With HSE, we obtain for RbLi2VO4 [I-42m] a calculated smallest direct gap of 5.418 eV. With GGA-PBEsol, we obtain for Ag4Pd2GaAl [P-6m2] an incompressibility of 121 GPa.